Within HSE, a Be substitutional on Mg (Be_Mg) in MgP2 [P43212, #96] (1 in 16) is found to have a computed largest energy gap near the Fermi level of 2.059 eV and a computed E_LUMO − E_HOMO of 2.059 eV. Within r²SCAN, the (110) surface of PbClBr [Pnma, #62] (5.9 Å film) is found to have a γ_surf of 0.16 J m⁻². A sheet of CaC12 [P6/mmm] (3 layers) was studied in DFT-LDA, where its work function Φ equals 3.86 eV. Within Stillinger-Weber (force field), ordered Cd0.8Hg0.2S0.8Te0.2 [Cm, #8] is found to have an atomic volume of 26.5 Å^3/atom. The (11-20) surface of 3R-ScAgO2 (8.0 Å film) was studied in optB88-vdW, where its ionization potential (IP) equals 5.03 eV. Within PET-OMat-S (machine-learned potential), neutral antisite Zr on the Hf sublattice (Zr_Hf) (next to 6 N) in Hf2Zr3C2N3 [Cm, #8] (30-atom cell, from the pure elements) is found to have an E_form of 0.02 eV. A neutral vacant O site (Va_O) (1-fold site) in RbNbAsO5Cl [P4/nmm, #129] (36-atom cell) was studied in PBEsol+DMFT, where its largest persistent d-electron local moment in the paramagnet equals 1.859 μ_B and its largest unscreened (instantaneous) d-shell local moment equals 2.128 μ_B. The (110) surface of ZrCoNiZn [F-43m, #216] (6.3 Å film) was studied in HSE, where its work function Φ equals 4.05 eV.